First-principles data

According to BEEF-vdW, Ba2SrCa7Cd2 in I4mm has a V/N of 42.7 Å³/atom.